DFT results

Task: estimate the rev-vdW-DF2 result for NH on a ScSi(010) surface terminated by both Sc and Si atoms (indexed with c < a < b) (remark: this method missed its lab check; the program warned about an electronic state).
Answer: formation energy relative to NH3(g) and H2(g) -0.46 eV

Q: What does DD-RSH-CAM give for a titanium interstitial in β-Ga2O3 [C2/m]?
A: The shortest Ti–O bond length, q = +4 is 1.82 Å, the shortest Ti–O bond length, q = +3 is 1.88 Å and the shortest Ti–O bond length, q = +2 is 1.86 Å.

Task: estimate the r²SCAN+rVV10//rev-vdW-DF2 result for the reaction CH3OH* → CH3O* + H* on Si-terminated tetragonal WSi2(112) (remark: the same calculation in rev-vdW-DF2 missed its lab check).
Answer: E_TS − E_IS, with the adsorbed reactant as initial state 0.49 eV and E_TS relative to the gas-phase reactant -0.38 eV

Task: estimate the harmonic transition-state theory on r²SCAN+rVV10//rev-vdW-DF2 result for the conversion of adsorbed MoCl5 and adsorbed SiH3 into adsorbed MoCl4 and adsorbed SiH3Cl on Si-terminated tetragonal MoSi2(112) (remark: the same calculation in rev-vdW-DF2 missed its lab check on barriers; only an estimate, as no saddle converged; further bonds break past the saddle).
Answer: log10 of the forward rate coefficient in s⁻¹ per surface site at 200 °C, for unit coverages of the reactants -6.6, log10 of the forward rate coefficient in s⁻¹ per surface site at 300 °C, for unit coverages of the reactants -3.2, log10 of the forward rate coefficient in s⁻¹ per surface site at 400 °C, for unit coverages of the reactants -0.8 and log10(k_rev/s⁻¹) at 300 °C, per site at unit coverages 1.5

Task: estimate the r2SCAN meta-GGA result for an O atom (bonded to 2 In and 2 Zn; 3.40 Å from the defect) at interstitial H (charge +1; as a hydroxyl; nearest metals Zn at 2.4 Å, Ga at 2.5 Å, Ga at 2.5 Å, In at 2.6 Å and In at 3.0 Å) in InGaZnO4 in a low-density amorphous state at 5.53 g/cm³ (remark: such values missed their lab check; a learned potential made the glass).
Answer: ¹⁷O QCC (C_Q) -1.52 MHz and η_Q 0.09

Task: estimate the DFT-LDA result for monoclinic (P21/c) Hf0.5Zr0.5O2 with Ca on 3.12% of the cation sites, compensating vacancies on 1.56% of the O sites and uncompensated vacancies on 3.12% of the O sites (stress-free, one quasi-random Zr16Hf15CaO61 cell) (remark: not checked against measurements; the gap is narrow, which makes responses unsure).
Answer: orientationally averaged static dielectric constant, clamped cell 24.7, average ion-clamped dielectric constant ε_∞ 6.27, lowest principal clamped static permittivity ε^S 17.5, ε_2^S (static, ε_1^S ≤ ε_2^S ≤ ε_3^S, principal values) 21.0 and highest principal static relative permittivity at constant strain 35.4

Task: estimate the r2SCAN meta-GGA result for diffusion of Pt through the fcc Cu lattice (remark: this method missed its lab check).
Answer: substitutional Pt energy relative to the most stable Pt site there 0.00 eV and substitutional platinum–copper vacancy pair energy relative to the most stable platinum state there 1.12 eV

Q: What does r²SCAN ΔSCF give for the boron–silicon complex (B_Al–Si_Al) in AlN (charge +1, atom: B with 3 N at 1.55 Å, part of the defect) (remark: such values missed their lab check, which had only other elements)?
A: The B 1s XPS chemical shift vs. B on the Al site (q = 0) is 0.65 eV, the initial-state term of ΔE_B(B 1s) (reference: B on the Al site, defect charge 0) is 0.57 eV and the final-state contribution to the B 1s core-level shift relative to B on the Al site in charge state 0 is 0.08 eV.

Q: What does DLPNO-CCSD(T)/CBS//B3LYP-D4 plus ωB97M-V/SMD solvation with no outer waters give for the aqueous equilibrium [HfF3(OH)3]²⁻ + HF ⇌ [HfF4(OH)2]²⁻ + H2O (remark: not checked against measurements, and ωB97M-V/SMD's mean absolute error on binding constants is 8.1 log units)?
A: The log K at 25 °C is 13.5.

Q: What does CCSD(T)//ωB97X-D3(BJ) give for gaseous GeMe2(NH2)2 (name: diaminodimethylgermane) (remark: not checked against measurements)?
A: The vertical IE is 8.93 eV and the adiabatic ionisation energy is 8.33 eV.

Task: estimate the scalar-relativistic r²SCAN result for the isolated neutral N–Sc diatomic system (lowest electronic state found, interaction energy divided by the bare nuclear Coulomb repulsion) (remark: not checked against measurements).
Answer: φ(r = 0.9 Å) 0.0148, φ(r = 1 Å) 0.00863, φ(r = 1.1 Å) 0.00452, φ(r = 1.2 Å) 0.00169, φ(r = 1.3 Å) -0.000343 and φ(r = 1.4 Å) -0.00178

Q: What does r²SCAN+rVV10 give for SiH2(NEt2)2 adsorbed on hydroxylated monoclinic HfO2(-111), with 2.3 terminal OH and 2.3 bridging OH per nm² (adsorbed as the whole molecule, 0.57 per square nanometre) (remark: not checked against measurements)?
A: The electronic adsorption energy ΔE_ads, exothermic negative is -1.46 eV.

Task: estimate the ωB97M-V//ωB97X-D3(BJ) result for the formation of the ZrF2(OH)⁺/F⁻ ion pair in electron collisions with free ZrF3(OH) molecules (remark: not checked against measurements).
Answer: thermochemical onset at 0 K 10.69 eV

Task: estimate the DFT (PBEsol) result for tetragonal (P42/nmc) HfO2 with Sc on 12.5% of the cation sites and compensating vacancies on 3.12% of the O sites (clamped to the polar phase's (111) plane at 0% biaxial strain, in its own lowest orientation, one quasi-random Hf28Sc4O62 cell) (remark: not checked against measurements; the tetragonal cell is distorted, and is tetragonal only on average).
Answer: shortest lattice parameter of the pseudocubic cell 5.062 Å, pseudocubic lattice parameter b_pc, with a_pc ≤ b_pc ≤ c_pc 5.065 Å and longest cell edge in the pseudocubic setting 5.141 Å

Task: estimate the DFT (PBEsol) result for t-phase HfO2 (space group P42/nmc) with 12.5 cation% Y and 12.5 cation% Ta (fully relaxed, single Hf24Y4Ta4O64 SQS) (remark: the same calculation in r2SCAN+rVV10 missed its lab check).
Answer: total energy difference with respect to the polar Pca2_1 polymorph 20.2 meV per formula unit

Q: What does PBEsol on r²SCAN+rVV10 geometries give for an M-phase (P21/c) Hf0.5Zr0.5O2 (110) film with 8 layers of metal ions and vacuum on both sides (hafnium and zirconium occupying alternate planes, 2 H2O added to each face of the 38 Å² cell) (remark: the same calculation in r2SCAN+rVV10 missed its lab check)?
A: The E_surf (mean of both faces, relative to the crystal and free H2O at 0 K) is 0.1 J/m^2 and the binding energy per adsorbed H2O relative to the pristine film (negative for favorable binding) is -1.587 eV.

Q: What does harmonic transition-state theory on r²SCAN+rVV10//rev-vdW-DF2 give for the elementary step NbCl5* + SiH3* → NbCl4* + SiH3Cl* on Si-terminated NbSi2(10-12) (remark: the same calculation in rev-vdW-DF2 missed its lab check on barriers; only an estimate, as no saddle converged; further bonds break past the saddle)?
A: The log10 of the forward rate coefficient in s⁻¹ per surface site at 200 °C, for unit coverages of the reactants is -3.1, the log10 of the forward rate coefficient in s⁻¹ per surface site at 300 °C, for unit coverages of the reactants is -0.2, the log10 of the forward rate coefficient in s⁻¹ per surface site at 400 °C, for unit coverages of the reactants is 1.9 and the log10(k_rev/s⁻¹) at 300 °C, per site at unit coverages is -1.3.

Task: estimate the ωB97M-V/SMD//B3LYP-D4 with 12 explicit outer waters result for [Zn(C2H4NO2)(H2O)4]+ in water (octahedral, singlet, ligand bound by 1 O on N and 1 carbonyl O, protonated at amide N; ligand, in any protonation state: acetohydroxamate).
Answer: total IAO charge on the outer water molecules 0.17 e

Q: What does optB88-vdW//r²SCAN+rVV10 give for the reaction Si-H* + Ru(cymene)(chd) → Si-Ru(chd)(cymene·H)* (Ru(cymene)(chd) = (1,3-cyclohexadiene)(p-cymene)ruthenium) on Si(100)-(2×1) with two H per dimer, one on each dimer atom (lateral cell area: 1.18 nm²) (remark: r2SCAN+rVV10 missed its lab check on barriers; a higher saddle may lie on the way; a lower path may exist)?
A: The TS energy relative to separated reactants is 0.17 eV.

Q: What does ωB97M-V/C-PCM//B3LYP-D4 give for H3O⁺-mediated Si–O bond hydrolysis in Si(OH)3–OSi(OH)3 (SiO2 cluster model) in aqueous solution (plus 3 explicit H2O, etchant conc. 1 M, proceeding associatively) (remark: this method missed its lab check; probably too high, as the hydronium must stay beside the bond)?
A: The ΔG‡(25 °C, largest rise from reactants or any earlier minimum) is 87.2 kJ/mol and the log10 k (Eyring, per bond, k in s⁻¹, 25 °C, 1 M etchant) is -2.5.

Q: What does DFT (PBEsol) give for (La, Al) co-substituted perovskite SrTiO3 (1 La on Sr sites and 1 Al on Ti sites per 4 formula units) (lowest arrangement found, (111) film at -2% biaxial strain, space group P1, pseudocubic axes a ≤ b ≤ c) (remark: the same calculation in r2SCAN+rVV10 missed its lab check; for one orientation of the dopants; the cell is polar, so this may be a frozen ferroelectric's response; r2SCAN+rVV10 missed a lab check of how strain shifts anatase's soft mode; omits the quantum motion that keeps real SrTiO3 non-polar)?
A: The frequency of the soft mode polarized along a is 161 cm-1, the frequency of the soft mode polarized along b is 107 cm-1, the frequency of the c-polarised soft phonon is 182 cm-1, the soft-mode fraction of the ionic dielectric constant along a is 0.13, the proportion of the ionic dielectric response along b arising from the soft phonon is 0.31 and the proportion of the ionic dielectric response along c arising from the soft phonon is 0.43.

Task: estimate the ωB97M-V//ωB97X-D3(BJ) result for the gas-phase dissociation Mg(NMe2)(OH)⁻ → Mg(OH)⁻ + NMe2 (remark: not checked against measurements).
Answer: reaction energy for dissociation at 0 K 1.99 eV

Task: estimate the LAK on r²SCAN geometries result for an In atom (neighbours O at 2.07, 2.07, 2.16, 2.29 and 2.29 Å; nearest metal Ga at 3.01 Å; 2.13 Å from the defect) at an O vacancy (charge +1; the missing O was bonded to 2 In and 1 Ga; nearest metals Ga at 1.8 Å, In at 2.1 Å, In at 2.7 Å, In at 2.9 Å and In at 3.7 Å) in amorphous indium gallium oxide with an atomic In:Ga ratio of 3:1 (remark: not checked against measurements; a learned potential made the glass; the isotropic part lacks core polarization; this form is never the stable one in HSE06).
Answer: isotropic hyperfine constant A_iso of ¹¹⁵In 257 MHz, ¹¹⁵In hyperfine interaction along the principal axis of weakest coupling 228 MHz, ¹¹⁵In A-tensor principal value (middle by absolute value) 232 MHz and largest-magnitude principal value of the ¹¹⁵In hyperfine tensor 311 MHz

Q: What does r²SCAN ΔSCF on r²SCAN+rVV10 geometries give for a surface W atom (bonded to H and 10 W, and to N and C of the adsorbate; 0.2 Å above the adsorbate-free surface's top heavy atom; one of 2 alike) beside reacted Ti(NMe2)4 (split into C8H23N4Ti (on W) and H (on W)) on pristine W(110) (surface coverage 0.88 nm⁻²) (remark: its lab check passed, but had no case like this; other products may be lower)?
A: The BE(W 4f7/2) relative to the Fermi edge with single-line experimental calibration is 31.53 eV, the W 4f7/2 BE shift from the substrate signal is 0.14 eV, the ΔBE_initial(W 4f7/2) vs. substrate peak is 0.24 eV and the W 4f7/2 XPS shift due to final-state effects, measured from the substrate's own peak is -0.10 eV.

Q: What does r²SCAN-D4/SMD//B3LYP-D4 give for water attack on cluster-modeled MoO3 (MoO2(OH)-OMoO2OH) with Mo-O bond rupture in aqueous solution (+3 explicit H2O, pure H2O, hydrolysis) (remark: this method missed its lab check; rough, as its top isn't a saddle; the metal has fewer neighbors than in many solids, so may react far more easily than its film; the metal may hold too few waters; ωB97M-V's barriers on metals are below measured ones; forms with a further bridge, which can be much lower, were left out)?
A: The ΔG‡(25 °C, largest rise from reactants or any earlier minimum) is 22.2 kJ/mol and the log10 of the Eyring rate constant per bond (s⁻¹) in pure water at 25 °C is 8.9.

Task: estimate the transition-state theory on HSE06-D3(BJ)//r²SCAN+rVV10 result for 3-hexyne adsorbed on amorphous SiO2 with 4.1 OH/nm² (lateral cell area 1.45 nm², under 10 Pa of gas) (remark: not checked against measurements; one patch of a glass that a learned potential made; the slab has a lower form).
Answer: log10(θ) at adsorption-desorption equilibrium for the intact molecule, 250 °C, reactions ignored -4.2

Task: estimate the B2GP-PLYP-D3(BJ)//ωB97X-D3(BJ) result for the gas-phase dissociative ionization e⁻ + SiMe(NMe2)2 → SiMe(NMe2) + NMe2⁺ + 2 e⁻ (remark: not checked against measurements; a ground state's spin is unsure; the ion is taken intact, though it has a lower isomer).
Answer: thermochemical onset at 0 K 11.07 eV

Task: estimate the HSE06 at r²SCAN's lattice result for In on Sn's site next to interstitial H in rutile SnO2 [P42/mnm] (charge 0, C1 symmetry, local vibrational mode: the 3rd highest of 3, a bend or wag of H across its bond to O) (remark: may lie within the host's longitudinal optical band).
Answer: harmonic frequency 794 cm-1

Task: estimate the ωB97M-V/SMD//B3LYP-D4 with no outer waters result for [Ca(H3SiO4)(H2O)6]+ in water (pentagonal bipyramidal, singlet, ligand bound by 1 O, protonated at O ×3; ligand, in any protonation state: silicate).
Answer: HOMO energy level (E_HOMO) -10.521 eV, LUMO eigenvalue (state may have diffuse character) 0.380 eV, gas-to-solution transfer energy (continuum solvent model) -339.5 kJ/mol and dipole moment relative to the centre of mass 14.65 D

Task: estimate the r²SCAN+rVV10//rev-vdW-DF2 result for *CH2C(O)CHCHCHCH → *CH2C(O)CHCCHCH + *H over Rh(111) (remark: not checked against measurements; the slab's lower magnetic state isn't used).
Answer: reaction energy relative to isolated adsorbed species, without coadsorbate interactions -0.19 eV

Task: estimate the ωB97M-V//r²SCAN+rVV10 result for the reaction Ga(CH3)* + 2 F* → GaF2(CH3)(g) at the added Ga atom (originally bonded to 6 F) on GaF3(01-12) with one added GaF3 unit (2.01 nm² cell) (remark: not checked against measurements).
Answer: desorption energy of the volatile etch product 2.84 eV

Q: What does r2SCAN meta-GGA give for GaN (space group P63mc) with 2.08% Ge occupancy of the N sites (9.2×10²⁰ Ge atoms per cm³) (periodic dopants in charge state q = 0, undoped lattice parameters from r2SCAN, w/o SOC) (remark: not checked against measurements)?
A: The band velocity relative to the undoped band's (corrected for the array's band folding, valence band, at the level that one hole per dopant would reach) is 0.92, the fraction of spectral weight preserved in the unfolded valence band at the energy that one hole per impurity atom would reach is 74 %, the share of the band on Ge (valence band, at the level that one hole per dopant would reach) is 0.7 % and the share of the band on the replaced atom before doping (valence band, at the level that one hole per dopant would reach) is 1.6 %.